Calculated properties

Compound, Symmetry, Theory, Bulk modulus K [GPa]
Ba₅Mg, P4/mmm, r²SCAN, 10
ScZr₂Cu₃Al₃, Amm2, r²SCAN, 123
Mg8CuAu2, C2/m, r²SCAN, 58
NaLi₂PO₄, Pnma, r²SCAN, 68